| Crystal | Space group | Case | Method | Remark | Result |
|---|---|---|---|---|---|
| (110)-oriented Rh5Sc4Zr surface | P4/mmm | film thickness 9.1 Å | r2SCAN | - | computed bandgap 0.00 eV |
| AuBe12 | I4/mmm | - | r2SCAN | - | cell length a 7.317 Å; cell length c 4.267 Å |
| (100)-oriented CaMgP surface | I4/mmm | film thickness 6.1 Å | LDA | - | E_vac − EF 3.58 eV |
| (110)-oriented Ni3Si4Ti2 surface | Cmce | film thickness 7.0 Å | r2SCAN | - | surface energy per unit area 1.95 J m-2 |
| Ti4Ru2Fe4Ir2Zn3Ga | Fmm2 | - | PBEsol | - | magnetic moment per atom 0.26 μ_B/atom |
| (11-20)-oriented In3Mg2Pd4 surface | P-3m1 | film thickness 4.5 Å | PBEsol | - | surface energy per unit area 1.00 J m-2 |
| (010)-oriented Ni2Sc2Zn surface | Immm | film thickness 7.7 Å | PBEsol | - | E_vac − EF 4.01 eV |
| BiIn2Ni8 | P4/mmm | Au(Ni) center (site 2 of 3), 1 out of 32 | PBEsol | - | substitution energy E_sub 0.13 eV |
| Rh6Al2B | Fm-3m | Cd substituting for Al, 1 in 8 | PBEsol | - | substitution energy E_sub 1.88 eV |
| Ba2Ge3NiPt4 | P-4m2 | neutral V(Pt) center (site 1 of 3), 30-atom simulation cell | LDA | - | electronic density of states near the Fermi level (within about 0.4 eV) 0.793 states/eV per atom |
| Na2O3Pd | C2/m | neutral V(Pd) center, 36-atom cell, μi = μi(pure element) | r²SCAN+D3(BJ)-ATM | - | E_form 6.41 eV |
| Nb8Fe | Fmmm | - | MACE-MPA-0 (machine-learned potential) | without LO-TO splitting | highest optical phonon frequency at Γ 207 cm^-1 |